Calculated properties

Task: estimate the HSE06 result for monoclinic Ge2TeS2 (space group #9).
Answer: elastic Debye temperature 124.1 K

Task: estimate the PBEsol result for rhombohedral ordered In0.4Ga0.6N (space group #160).
Answer: elastic Debye temperature 475.7 K

Q: What does AM05 give for CsBeSb (space group P-6m2)?
A: The elastic Debye temperature is 222.2 K.

Task: estimate the LDA result for trigonal ScRbTe2 (space group #164).
Answer: elastic Debye temperature 208.7 K

Q: What does PBEsol give for tetragonal InAu2Ag (space group #123)?
A: The elastic Debye temperature is 150.2 K.

Task: estimate the PBEsol result for BeMg3TeS3 (space group R3m).
Answer: elastic Debye temperature 324.2 K

Q: What does HSE06 give for SrCu2 (space group P6/mmm)?
A: The elastic Debye temperature is 229.6 K.

Task: estimate the r²SCAN result for trigonal GaIn2P2Sb (space group #156).
Answer: elastic Debye temperature 268.2 K